{"formula": "W on In's site near the interface of amorphous Al2O3 on amorphous In3GaZn2O8", "case": "6.5 Å into the amorphous In3GaZn2O8 from interface 1", "xc": "TASK", "remark": "one site in one model; shallow levels aren't counted", "most stable defect charge state with the Fermi energy at the amorphous In3GaZn2O8 valence-band edge [e]": 3, "equilibrium defect charge in the n-type limit, E_F = E_C of amorphous In3GaZn2O8 [e]": 2}
{"formula": "Mg_In near the a-HfO2/a-In3GaZn2O8 interface", "case": "3.2 angstroms inside the In3GaZn2O8 (amorphous) from interface 1", "xc": "DFT-r2SCAN", "remark": "one site in one model; shallow levels aren't counted", "most stable defect charge state with the Fermi energy at the amorphous In3GaZn2O8 valence-band edge [e]": 1, "equilibrium defect charge in the n-type limit, E_F = E_C of amorphous In3GaZn2O8 [e]": -1}